According to r2SCAN+D3(BJ), the point defect Zn_In in trigonal In₂Bi₂Te₅ (P3̄m1) (1 in 8) has an a of 4.333 Å, a unit cell dimension c of 18.02 Å, an average distance from the dopant site to its 3 nearest neighbors of 2.578 Å and a relative change in mean atomic volume of 0.227 %. At the r2SCAN level, vanadium at the Si position (site 5 of 5) in 15R-carborundum (R3m) (1 in 35) shows an a of 3.084 Å, a unit cell dimension c of 37.84 Å, an average distance from the dopant site to its 4 nearest neighbors of 1.969 Å and a relative change in mean atomic volume of 0.564 %. At the r2SCAN level, Ca2Cu3InGa4 (P-4m2) shows an a of 4.181 Å and a unit cell dimension c of 10.66 Å. According to r2SCAN, tetragonal Ta₃Mo₂ (I4/mmm) has an a of 3.229 Å and a unit cell dimension c of 16.21 Å. According to r2SCAN, hexagonal Ca₅Mg (P6̄m2) has an a of 3.876 Å and a unit cell dimension c of 18.47 Å. According to PBEsol, the point defect Zr_Ca in monoclinic Ba₂SrCa (Cm) (1 in 9) has an a of 7.152 Å, a cell parameter along the b axis of 4.132 Å, a unit cell dimension c of 13.78 Å, an average distance from the dopant site to its 12 nearest neighbors of 3.917 Å and a relative change in mean atomic volume of -2.757 %. At the r2SCAN level, orthorhombic In₅Ga₃P₃As₅ (Pmm2) shows an a of 4.143 Å, a cell parameter along the b axis of 8.274 Å and a unit cell dimension c of 11.78 Å. According to r2SCAN, rhombohedral RbAcIn₂Br₆ (R3) has an a of 8.418 Å and a unit cell dimension c of 20.88 Å.